Calculated properties

1. Pb₃CdSe₂Te₂ in R3̄m, rhombohedral, -0.75% biaxial strain in the (11-20) plane: PBEsol V/N 29 A^3/atom
2. Mg₄ZrAg₅ in P4/mmm, tetragonal: SevenNet-0 (machine-learned potential) ΔH_f -0.2 eV atom⁻¹
3. Ti4Mn2Rh4Au2Al3Ga in Fmm2, +3% uniaxial strain along [010]: PET-OMAD-S (machine-learned potential) strain energy per atom 7.426 meV atom⁻¹, stress along the uniaxial loading direction (positive for tension) 5.813 GPa
4. BiS2 in C2/c: PBEsol V/N 24 A^3/atom
5. Cu₄Cd₂HfSnS₈ in Amm2, orthorhombic, +1.6% uniaxial strain along [100]: HSE06 V/N 22 A^3/atom
6. SrVB₄ in P6/mmm, hexagonal: TPSS DOS near E_F (about ±0.2 eV) 0.367 states/eV per atom
7. Cu₂SiSe₃ in Cm, monoclinic, Imm2 order: r2SCAN power reflection coefficient at 589 nm 29.18 %, RI at 589 nm 3.275, imaginary refractive index (589 nm) 0.470, RI at 193 nm 2.403, imaginary refractive index (193 nm) 1.614
8. BaSnO₃ in P4/mmm, tetragonal, on the lattice of BaTiO3: HSE06 calculated E_g^dir 4.470 eV [experiment: unstrained BaSnO3 (cubic perovskite, Pm-3m): smallest direct gap = 3.5 eV (approximate)]